First-principles data

Formula & Symmetry & Case & Functional & Remark & Quadrupole coupling eQVzz/h of ⁴⁷Ti [MHz] \\
\hline
rutile TiO2 & P42/mnm & Re on Ti's site, charge 0, spin 3/2, about D2h symmetry, nucleus: Ti with 6 O at 1.93 to 1.99 Å, 3.58 Å from the atom with the most spin, mean of 4 alike & PBEsol on HSE06 geometries & not checked against measurements & -16.8 \\
MgO & - & Ti-H pair (Ti_Mg–H_i), charge -1, spin 1, about C3v symmetry, nucleus: Ti with 1 H at 1.69 Å and 6 O at 2.23 to 2.25 Å, part of the defect and with the most spin & r2SCAN on HSE06 geometries & not checked against measurements & -9.88 \\